Computed values

barium zinc silicide BaZnSi [P6₃/mmc], (11-20) face, film thickness 4.3 Å by HSE06 => electron affinity 2.0 eV
ScBiO4 [Cmmm] by PBEsol => calculated widest gap near the Fermi level 1.736 eV, calculated gap between filled and empty levels 0.223 eV
BaLa₂Zn₃ intermetallic [P4/mmm] by r2SCAN+SOC => density of states within about 0.2 eV of the Fermi level 0.782 states/eV per atom
Zr4FeCu3 [P4/mmm] by r2SCAN (remark: doubtful) => volume 17 Å³/atom
NbSe2 [P63/mmc] by HSE03 => density of states within about 0.4 eV of the Fermi level 0.545 states/eV per atom
rhombohedral CrCl₃, two-dimensional (2D) nanosheet, 1L by rev-vdW-DF2 => net magnetic moment 0.8 μB/atom
hafnium sulfide Hf₂S [P6₃/mmc], vanadium replacing hafnium, 1 of 16 replaced by HSE06 => substitution energy 0.6 eV
Ba₆Zn₂HgIn₃ intermetallic [Immm] by HSE06 => volume 38 Å³/atom
In₆GaP₄As₃ [Cm] by r2SCAN => lattice constant a 7.262 Å, lattice constant b 4.193 Å, lattice constant c 24.12 Å
CoCu₂Al₃ intermetallic [P3m1], (11-20) face, film thickness 5.4 Å by EAM (force field) => surface energy 1.4 J/m2
Zr4Ta2C5 [C2/m], (010) surface, 9.7 Å film by LDA => work function 3.1 eV
La₂GeS₅ (100) surface [Pbam], film thickness 3.9 Å by HSE12 (remark: doubtful: it includes the strain energy of another functional's geometry) => surface energy 0.5 J/m2